Calculated properties

[rSCAN] Ga2AlN3 (space group I-4m2): CBM effective mass = 0.23 m0
[PBE] monoclinic Y2HfTiO7 (space group C2/m, #12), 100% unlike-species pairs, C2/m ordering (remark: doubtful): CBM effective mass = 3.19 m0